Computed values

Task: estimate the rev-vdW-DF2 result for the elementary step SiCl₄(ads) → SiCl₃(ads) + Cl(ads) on CH₂CHCH₂-precovered (2.9 nm⁻²) δ-Ni₂Si(100) with Ni termination, indexed in the b < a < c setting (supercell area of 1.05 nm²) (remark: the layer rearranges into a higher form than its reference, and a lower one may exist).
Answer: length of the breaking Si-Cl bond in the transition state 2.17 Å, imaginary frequency of the transition state (magnitude, rigid slab) 117 cm-1, transition-state net Bader charge of the adsorbate -0.24 e and ΔE_ZPE‡ for the forward reaction -0.02 eV

Q: What does rev-vdW-DF2 give for the reaction SiClCH2CHCH2* → SiCH2CHCH2* + Cl* on Co/Si-terminated CoSi2(110)?
A: The length of the breaking Si-Cl bond in the transition state is 2.85 Å, the imaginary frequency of the transition state (magnitude, rigid slab) is 45 cm-1, the transition-state net Bader charge of the adsorbate is -0.32 e and the ΔE_ZPE‡ for the forward reaction is -0.03 eV.

Q: What does rev-vdW-DF2 give for SiH₂Cl₂* → SiH₂Cl* + Cl* on the Si-terminated Mo₃Si(110) surface with 3.7 N(CH₃)₂/nm² preadsorbed (supercell area of 1.35 nm²) (remark: the layer rearranges into a higher form than its reference, and a lower one may exist; the search may have missed a lower arrangement of the layer)?
A: The length of the breaking Si-Cl bond in the transition state is 2.72 Å, the imaginary frequency of the transition state (magnitude, rigid slab) is 79 cm-1, the transition-state net Bader charge of the adsorbate is -0.95 e and the ΔE_ZPE‡ for the forward reaction is -0.02 eV.

Q: What does rev-vdW-DF2 give for SiClN(C(CH₃)(NCH₃))(CH₃)* → SiN(C(CH₃)(NCH₃))(CH₃)* + Cl* over NiSi(010), Ni/Si termination, axes b < a < c?
A: The length of the breaking Si-Cl bond in the transition state is 2.45 Å, the imaginary frequency of the transition state (magnitude, rigid slab) is 89 cm-1, the transition-state net Bader charge of the adsorbate is -0.55 e and the ΔE_ZPE‡ for the forward reaction is 0.02 eV.

Q: What does rev-vdW-DF2 give for the transfer of one chlorine atom from SiHCl₃* to the surface, leaving SiHCl₂*, on CoSi(100) (Co/Si-terminated, 4.3 preadsorbed PF₃/nm²) (supercell area of 1.17 nm²) (remark: the saddle has no imaginary mode on a rigid slab; an earlier saddle may be higher)?
A: The length of the breaking Si-Cl bond in the transition state is 2.94 Å, the transition-state net Bader charge of the adsorbate is -0.63 e and the ΔE_ZPE‡ for the forward reaction is -0.01 eV.

Task: estimate the rev-vdW-DF2 result for the reaction SiCl4* → SiCl3* + Cl* on Si-terminated IrSi(011) (axes b < a < c) precovered with 2.5 CH2CHCH2 per nm² (1.57 nm² cell) (remark: the barrier may be too high, as the path starts above the reactants' lowest state).
Answer: length of the breaking Si-Cl bond in the transition state 2.14 Å, imaginary frequency of the transition state (magnitude, rigid slab) 109 cm-1, transition-state net Bader charge of the adsorbate -0.34 e and ΔE_ZPE‡ for the forward reaction -0.03 eV

Task: estimate the rev-vdW-DF2 result for bond cleavage in adsorbed SiClCH₃ yielding SiCH₃* + Cl* on the Mo/Si termination of tetragonal MoSi₂(110).
Answer: length of the breaking Si-Cl bond in the transition state 2.60 Å, imaginary frequency of the transition state (magnitude, rigid slab) 46 cm-1, transition-state net Bader charge of the adsorbate -0.51 e and ΔE_ZPE‡ for the forward reaction -0.01 eV

Q: What does rev-vdW-DF2 give for the elementary step SiCl₂* → SiCl* + Cl* on the Si-terminated (210) surface of HfSi (cell with b < c < a)?
A: The length of the breaking Si-Cl bond in the transition state is 2.88 Å, the imaginary frequency of the transition state (magnitude, rigid slab) is 74 cm-1, the transition-state net Bader charge of the adsorbate is -0.92 e and the ΔE_ZPE‡ for the forward reaction is -0.01 eV.